First-principles data

Q: What does r²SCAN+rVV10 give for Li2PO2N (space group Cmc21)?
A: The net spin moment is 0.00 μB per atom.

Q: What does r²SCAN+rVV10 give for ZnGaSbTe (space group Pmn2₁)?
A: The net spin moment is 0.00 μB per atom.